Calculated properties

Cl on the Co site at the Σ11 (113)[1-10] symmetric tilt grain boundary of fluorite-structured CoSi2, 2.13 solute atoms/nm²; r²SCAN (remark: the solute changed the boundary's structure); d_min(Cl-Co): 2.20 Å; d_min(Cl-Si): 2.28 Å; normal expansion relative to the clean grain boundary: 0.24 Å